Calculated properties

WZ GaAs(11-20) surface, 6.0 Å thick film by GLLB-SC => calculated Eg 1.69 eV [experiment: bulk GaAs (sphalerite, F-43m): band gap = 1.42 eV (298 K)]
ScTaAl2Si2 in C2, no. 5 by PET-OMAD-S (machine-learned potential) => cell volume per atom 16.0 Å³ per atom
ScZn2Te3H(11-20) surface in P-6m2, no. 187, 5.8 Å thick film by AM05 => E_vac − E_VBM 5.03 eV
Bi5SbSeTe5 in P3m1, no. 156 by r2SCAN+D3(BJ) => calculated E_gap (HOMO-LUMO) 0.112 eV